DFT results

Within HSE06 (VASP, on relaxed structures), the Ge jump along Si¹⁺→O→C (Si²⁺ replaced by C) in SiO2/Si(110) interface structure A (crossing no. 10, θ(Si–O–Si) = 139°) strained by +4.2% is found to have an energy change in the hop of -1.21 eV and a migration barrier of 1.81 eV.